First-principles data

r2SCAN meta-GGA gives KCo2Al8Si(221) surface (Cmmm) (no spin) a surface energy of 1.29 J/m².

r2SCAN+rVV10 predicts that BiIn2S4(100) surface (P4/nnc) has a surface energy of 0.37 J/m².

r2SCAN+rVV10 predicts that SiP6SeCl2(001) surface (P21/c) has a surface energy of 0.09 J/m².

r2SCAN meta-GGA predicts that SrRh2Si2(103) surface (I4/mmm) has a surface energy of 1.25 J/m².

r2SCAN+rVV10 predicts that TlI3(0001) surface (P-3c1) has a surface energy of 0.21 J/m².

r2SCAN meta-GGA gives TbReCo(001) surface (Cmcm) a surface energy of 1.74 J/m².

r2SCAN meta-GGA gives TiTaO3N(10-1) surface (P21) a surface energy of 1.26 J/m².

r2SCAN meta-GGA gives B-phase VO2(001) surface a surface energy of 0.58 J/m².